According to r2SCAN shifted to the HSE06 gap, orthorhombic CsRbCuF4 in Cmcm, no. 63 has an a-axis refractive index at 589 nm of 1.56, a refractive index n_b at 589 nm of 1.52 and a c-axis refractive index at 589 nm of 1.56.